DFT results

We ran r2SCAN on PdNiIn4 [P4/mmm] and found that its energy of formation is -0.33 eV per atom. When Ta3WS6 [R3] is calculated with HSE06 (remark: doubtful: it includes the strain energy of another functional's geometry), the energy of formation is -0.82 eV per atom.